[r2SCAN+rVV10] a-Si9C59H32 (2.151 g/cm3) (remark: a learned potential made the glass; this method failed its lab check; its conductivities tend to be low): Allen-Feldman thermal conductivity (100 K) = 0.378 W/(m K), Allen-Feldman thermal conductivity (150 K) = 0.603 W/(m K), Allen-Feldman thermal conductivity (200 K) = 0.788 W/(m K), Allen-Feldman thermal conductivity (250 K) = 0.936 W/(m K), Allen-Feldman thermal conductivity (400 K) = 1.22 W/(m K), Allen-Feldman thermal conductivity (500 K) = 1.33 W/(m K)
[r2SCAN+rVV10] amorphous Si71Mg29 oxynitride with 66% N (remark: a learned potential made the glass; this method failed its lab check; its conductivities tend to be low): Allen-Feldman thermal conductivity (100 K) = 0.504 W/(m K), Allen-Feldman thermal conductivity (150 K) = 0.791 W/(m K), Allen-Feldman thermal conductivity (200 K) = 1.01 W/(m K), Allen-Feldman thermal conductivity (250 K) = 1.16 W/(m K), Allen-Feldman thermal conductivity (400 K) = 1.43 W/(m K), Allen-Feldman thermal conductivity (500 K) = 1.52 W/(m K)
[r2SCAN+rVV10] a-Ge5Te64Se31 (remark: a learned potential made the glass; this method failed its lab check; its conductivities tend to be low): Allen-Feldman thermal conductivity (100 K) = 0.131 W/(m K), Allen-Feldman thermal conductivity (150 K) = 0.135 W/(m K), Allen-Feldman thermal conductivity (200 K) = 0.137 W/(m K), Allen-Feldman thermal conductivity (250 K) = 0.138 W/(m K), Allen-Feldman thermal conductivity (400 K) = 0.139 W/(m K), Allen-Feldman thermal conductivity (500 K) = 0.139 W/(m K)
[r2SCAN+rVV10] amorphous B73N27 at 2.450 g/cm³ (remark: a learned potential made the glass; this method failed its lab check; its conductivities tend to be low): Allen-Feldman thermal conductivity (600 K) = 2.43 W/(m K)
[r2SCAN+rVV10] amorphous Zn64Sn29Ga7 oxide (remark: a learned potential made the glass; this method failed its lab check; its conductivities tend to be low): Allen-Feldman thermal conductivity (600 K) = 0.905 W/(m K)
[r2SCAN+rVV10] a-Si50N10H40 (1.798 g/cm3) (remark: a learned potential made the glass; the alloy has partly unmixed; this method failed its lab check; its conductivities tend to be low): Allen-Feldman thermal conductivity (100 K) = 0.258 W/(m K), Allen-Feldman thermal conductivity (150 K) = 0.326 W/(m K), Allen-Feldman thermal conductivity (200 K) = 0.368 W/(m K), Allen-Feldman thermal conductivity (250 K) = 0.395 W/(m K), Allen-Feldman thermal conductivity (400 K) = 0.437 W/(m K), Allen-Feldman thermal conductivity (500 K) = 0.449 W/(m K)
[r2SCAN+rVV10] amorphous In80W20 oxide (remark: a learned potential made the glass; this method failed its lab check; its conductivities tend to be low): Allen-Feldman thermal conductivity (600 K) = 0.737 W/(m K)
[r2SCAN+rVV10] amorphous 25.8Y2O3-47.8ZrO2-26.4HfO2 (mol%) (remark: a learned potential made the glass; this method failed its lab check; its conductivities tend to be low): Allen-Feldman thermal conductivity (100 K) = 0.459 W/(m K), Allen-Feldman thermal conductivity (150 K) = 0.640 W/(m K), Allen-Feldman thermal conductivity (200 K) = 0.768 W/(m K), Allen-Feldman thermal conductivity (250 K) = 0.855 W/(m K), Allen-Feldman thermal conductivity (400 K) = 0.988 W/(m K), Allen-Feldman thermal conductivity (500 K) = 1.03 W/(m K)
[r2SCAN+rVV10] amorphous Al59Hf26Si15 oxynitride with 32% N (remark: a learned potential made the glass; this method failed its lab check; its conductivities tend to be low): Allen-Feldman thermal conductivity (100 K) = 0.367 W/(m K), Allen-Feldman thermal conductivity (150 K) = 0.569 W/(m K), Allen-Feldman thermal conductivity (200 K) = 0.731 W/(m K), Allen-Feldman thermal conductivity (250 K) = 0.854 W/(m K), Allen-Feldman thermal conductivity (400 K) = 1.07 W/(m K), Allen-Feldman thermal conductivity (500 K) = 1.14 W/(m K)
[r2SCAN+rVV10] amorphous Hf90Al10 oxide (remark: a learned potential made the glass; this method failed its lab check; its conductivities tend to be low): Allen-Feldman thermal conductivity (100 K) = 0.408 W/(m K), Allen-Feldman thermal conductivity (150 K) = 0.564 W/(m K), Allen-Feldman thermal conductivity (200 K) = 0.686 W/(m K), Allen-Feldman thermal conductivity (250 K) = 0.776 W/(m K), Allen-Feldman thermal conductivity (400 K) = 0.925 W/(m K), Allen-Feldman thermal conductivity (500 K) = 0.972 W/(m K)
[r2SCAN+rVV10] amorphous Ta43Zr38Ti19 oxide (remark: a learned potential made the glass; this method failed its lab check; its conductivities tend to be low): Allen-Feldman thermal conductivity (600 K) = 1.03 W/(m K)
[r2SCAN+rVV10] amorphous In93Si7 oxide (remark: a learned potential made the glass; this method failed its lab check; its conductivities tend to be low): Allen-Feldman thermal conductivity (600 K) = 0.833 W/(m K)
[r2SCAN+rVV10] amorphous Si89B6Al5 oxynitride with 45% N (remark: a learned potential made the glass; this method failed its lab check; its conductivities tend to be low): Allen-Feldman thermal conductivity (100 K) = 0.444 W/(m K), Allen-Feldman thermal conductivity (150 K) = 0.683 W/(m K), Allen-Feldman thermal conductivity (200 K) = 0.861 W/(m K), Allen-Feldman thermal conductivity (250 K) = 0.994 W/(m K), Allen-Feldman thermal conductivity (400 K) = 1.23 W/(m K), Allen-Feldman thermal conductivity (500 K) = 1.32 W/(m K)
[r2SCAN+rVV10] amorphous Hf42Al22La19Zr17 oxide (remark: a learned potential made the glass; this method failed its lab check; its conductivities tend to be low): Allen-Feldman thermal conductivity (100 K) = 0.390 W/(m K), Allen-Feldman thermal conductivity (150 K) = 0.552 W/(m K), Allen-Feldman thermal conductivity (200 K) = 0.676 W/(m K), Allen-Feldman thermal conductivity (250 K) = 0.766 W/(m K), Allen-Feldman thermal conductivity (400 K) = 0.910 W/(m K), Allen-Feldman thermal conductivity (500 K) = 0.955 W/(m K)
[r2SCAN+rVV10] amorphous 74.3HfO2-9.3Nb2O5-16.4SiO2 (mol%) (remark: a learned potential made the glass; this method failed its lab check; its conductivities tend to be low): Allen-Feldman thermal conductivity (600 K) = 0.881 W/(m K)
[r2SCAN+rVV10] amorphous 73SnO2·27ZrO2 (remark: a learned potential made the glass; this method failed its lab check; its conductivities tend to be low): Allen-Feldman thermal conductivity (600 K) = 0.970 W/(m K)
[r2SCAN+rVV10] amorphous 40.8La2O3-59.2ZrO2 (mol%) (remark: a learned potential made the glass; this method failed its lab check; its conductivities tend to be low): Allen-Feldman thermal conductivity (100 K) = 0.421 W/(m K), Allen-Feldman thermal conductivity (150 K) = 0.565 W/(m K), Allen-Feldman thermal conductivity (200 K) = 0.662 W/(m K), Allen-Feldman thermal conductivity (250 K) = 0.727 W/(m K), Allen-Feldman thermal conductivity (400 K) = 0.822 W/(m K), Allen-Feldman thermal conductivity (500 K) = 0.850 W/(m K)
[r2SCAN+rVV10] amorphous 24.2In2O3·48.4SnO2·27.3ZnO (remark: a learned potential made the glass; this method failed its lab check; its conductivities tend to be low): Allen-Feldman thermal conductivity (100 K) = 0.452 W/(m K), Allen-Feldman thermal conductivity (150 K) = 0.594 W/(m K), Allen-Feldman thermal conductivity (200 K) = 0.692 W/(m K), Allen-Feldman thermal conductivity (250 K) = 0.760 W/(m K), Allen-Feldman thermal conductivity (400 K) = 0.863 W/(m K), Allen-Feldman thermal conductivity (500 K) = 0.894 W/(m K)
[r2SCAN+rVV10] amorphous 86.9Ta2O5·13.1SiO2 (remark: a learned potential made the glass; this method failed its lab check; its conductivities tend to be low): Allen-Feldman thermal conductivity (100 K) = 0.342 W/(m K), Allen-Feldman thermal conductivity (150 K) = 0.450 W/(m K), Allen-Feldman thermal conductivity (200 K) = 0.526 W/(m K), Allen-Feldman thermal conductivity (250 K) = 0.582 W/(m K), Allen-Feldman thermal conductivity (400 K) = 0.680 W/(m K), Allen-Feldman thermal conductivity (500 K) = 0.714 W/(m K)
[r2SCAN+rVV10] a-Ge33Si8Se29S30 (remark: a learned potential made the glass; this method failed its lab check; its conductivities tend to be low): Allen-Feldman thermal conductivity (600 K) = 0.197 W/(m K)
[r2SCAN+rVV10] a-As33Se53S14 (remark: a learned potential made the glass; this method failed its lab check; its conductivities tend to be low): Allen-Feldman thermal conductivity (600 K) = 0.152 W/(m K)
[r2SCAN+rVV10] melt-quenched amorphous Al20.9Si16.4O59.5N3.1 (remark: a learned potential made the glass; this method failed its lab check; its conductivities tend to be low): Allen-Feldman thermal conductivity (600 K) = 1.38 W/(m K)
[r2SCAN+rVV10] a-Hf0.85Al0.15O1.353N0.382 (remark: a learned potential made the glass; this method failed its lab check; its conductivities tend to be low): Allen-Feldman thermal conductivity (100 K) = 0.391 W/(m K), Allen-Feldman thermal conductivity (150 K) = 0.541 W/(m K), Allen-Feldman thermal conductivity (200 K) = 0.660 W/(m K), Allen-Feldman thermal conductivity (250 K) = 0.749 W/(m K), Allen-Feldman thermal conductivity (400 K) = 0.898 W/(m K), Allen-Feldman thermal conductivity (500 K) = 0.946 W/(m K)
[r2SCAN+rVV10] amorphous Al78Hf16Ta6 oxide (remark: a learned potential made the glass; this method failed its lab check; its conductivities tend to be low): Allen-Feldman thermal conductivity (100 K) = 0.420 W/(m K), Allen-Feldman thermal conductivity (150 K) = 0.671 W/(m K), Allen-Feldman thermal conductivity (200 K) = 0.874 W/(m K), Allen-Feldman thermal conductivity (250 K) = 1.03 W/(m K), Allen-Feldman thermal conductivity (400 K) = 1.29 W/(m K), Allen-Feldman thermal conductivity (500 K) = 1.38 W/(m K)
[r2SCAN+rVV10] a-Ge21As22Se51S6 (remark: a learned potential made the glass; this method failed its lab check; its conductivities tend to be low): Allen-Feldman thermal conductivity (600 K) = 0.159 W/(m K)
[r2SCAN+rVV10] amorphous 90HfO2·10ZrO2 (remark: a learned potential made the glass; this method failed its lab check; its conductivities tend to be low): Allen-Feldman thermal conductivity (600 K) = 1.04 W/(m K)
[r2SCAN+rVV10] a-Si30B7N31H32 (2.419 g/cm3) (remark: a learned potential made the glass; this method failed its lab check; its conductivities tend to be low): Allen-Feldman thermal conductivity (600 K) = 1.14 W/(m K)
[r2SCAN+rVV10] amorphous Al58Si22Sr20 oxide (remark: a learned potential made the glass; this method failed its lab check; its conductivities tend to be low): Allen-Feldman thermal conductivity (600 K) = 1.05 W/(m K)
[r2SCAN+rVV10] a-C50H50 (2.273 g/cm3) (remark: a learned potential made the glass; the glass is under strong stress; this method failed its lab check; its conductivities tend to be low): Allen-Feldman thermal conductivity (100 K) = 0.406 W/(m K), Allen-Feldman thermal conductivity (150 K) = 0.701 W/(m K), Allen-Feldman thermal conductivity (200 K) = 0.963 W/(m K), Allen-Feldman thermal conductivity (250 K) = 1.19 W/(m K), Allen-Feldman thermal conductivity (400 K) = 1.69 W/(m K), Allen-Feldman thermal conductivity (500 K) = 1.91 W/(m K)
[r2SCAN+rVV10] amorphous In35Mg29Sn23Hf13 oxide (remark: a learned potential made the glass; this method failed its lab check; its conductivities tend to be low): Allen-Feldman thermal conductivity (600 K) = 0.954 W/(m K)
[r2SCAN+rVV10] a-Si30B15N55 (2.854 g/cm3) (remark: a learned potential made the glass; this method failed its lab check; its conductivities tend to be low): Allen-Feldman thermal conductivity (100 K) = 0.489 W/(m K), Allen-Feldman thermal conductivity (150 K) = 0.817 W/(m K), Allen-Feldman thermal conductivity (200 K) = 1.08 W/(m K), Allen-Feldman thermal conductivity (250 K) = 1.28 W/(m K), Allen-Feldman thermal conductivity (400 K) = 1.64 W/(m K), Allen-Feldman thermal conductivity (500 K) = 1.77 W/(m K)
[r2SCAN+rVV10] amorphous 46HfO2·36SiO2·18ZrO2 (remark: a learned potential made the glass; this method failed its lab check; its conductivities tend to be low): Allen-Feldman thermal conductivity (100 K) = 0.344 W/(m K), Allen-Feldman thermal conductivity (150 K) = 0.469 W/(m K), Allen-Feldman thermal conductivity (200 K) = 0.563 W/(m K), Allen-Feldman thermal conductivity (250 K) = 0.632 W/(m K), Allen-Feldman thermal conductivity (400 K) = 0.752 W/(m K), Allen-Feldman thermal conductivity (500 K) = 0.794 W/(m K)